r²SCAN+rVV10 run on PaSe2BrCl (No. 2) finished: effective mass of electrons = 2.80 m₀
r²SCAN+rVV10 run on In2Cs4S5 (No. 2) finished: effective mass of electrons = 0.39 m₀
r²SCAN+rVV10 run on Ac2Te2S (No. 36) finished: effective mass of electrons = 0.50 m₀
DFT (r2SCAN) run on Na6Hf2O7 (P-1) finished: effective mass of electrons = 0.62 m₀
DFT (r2SCAN) run on CuLiNaH3 (No. 11) finished: effective mass of electrons = 0.60 m₀
DFT (r2SCAN) run on α-ScO(OH) (Pnma) finished: effective mass of electrons = 2.50 m₀
r²SCAN+U run on CrNa2RbO4 (No. 121) finished: effective mass of electrons = 5.10 m₀
r²SCAN+U run on AuCoO2 (No. 194) finished: effective mass of electrons = 0.80 m₀
DFT (r2SCAN) run on Ga2Se2S (Cc) finished: effective mass of electrons = 0.22 m₀
r²SCAN+rVV10 run on CdLiRbCl4 (No. 11) finished: effective mass of electrons = 0.54 m₀
r²SCAN+rVV10 run on C5H4CuO4 (P41212) finished: effective mass of electrons = 21.00 m₀
r²SCAN+rVV10 run on W3MoTe2Se6 (P-6m2) finished: effective mass of electrons = 0.77 m₀